DFT results

We ran CAM-B3LYP on Sr2CrNbO6 (space group C2/m) (+1% uniaxial strain along [010]) (remark: not the ground state) and found that its volume is 12.3 Å³ per atom.
We ran N12 on trigonal ordered LiBa₀.₅Sr₀.₅As (space group P-3m1) and found that its volume is 24.6 Å³ per atom.
When rhombohedral Ca₂Rh₃Sb (space group R-3m) is calculated with r2SCAN+D3(BJ), the volume is 18.7 Å³ per atom.
When monoclinic BaCaB₂O₅ (space group C2) is calculated with DFT (PBEsol), the volume is 13.3 Å³ per atom.
When PdMg5 (space group P-62m) is calculated with DFT-LDA, the volume is 18.5 Å³ per atom.
When rhombohedral AlB₄P₃As₂ (space group R3m) (external pressure of 6 GPa) is calculated with DFT-LDA, the volume is 13.1 Å³ per atom.
We ran SCAN on hexagonal Ti₆AgTe₂ (space group P-62m) and found that its volume is 18.2 Å³ per atom.
We ran r2SCAN+rVV10 on rhombohedral PbSi₆C₂Ge₅ (space group R3m) and found that its volume is 19.2 Å³ per atom.